{"compound": "CoPt₄", "space_group": "I4/m", "system": "(110)-oriented surface, 8.6 Å film", "method": "PBEsol+DMFT", "max. long-lived d moment (PM state) [μB]": 1.618, "largest instantaneous d-shell magnetic moment [μB]": 1.919}
{"compound": "delta′-Ti₂N", "system": "Ta_Ti, 1 in 20", "method": "HSE06", "remark": "doubtful: it includes the strain energy of another functional's geometry", "substitution energy [eV]": 0.8}